First-principles data

formula  case  theory  remark  equilibrium charge state over the entire bandgap of amorphous InGaZnO4 [e]
La_Al point defect close to the interface of amorphous Al2O3 on amorphous InGaZnO4  1.1 Å into the amorphous Al2O3 from interface 1  HSE  one site in one model; shallow levels aren't counted; includes a wider rearrangement of the stack  0.00
interstitial In near the interface of amorphous SiO2 on amorphous InGaZnO4 (model 2)  5.1 Å into the amorphous InGaZnO4 from interface 1, bonded to 5 O at charge +3  HSE  one site in one model; shallow levels aren't counted; includes a wider rearrangement of the stack; the defect moves or rebonds away from this site  3